Simulation summary

SbPS (space group P1) / hybrid DFT (HSE06) / computed band gap: 1.59 eV